* Rb₂PaU₃O₁₂ (R3̄m): HSE06 calculated Eg 1.80 eV
* Sn3S4 (C2/m): HSE06 calculated Eg 0.74 eV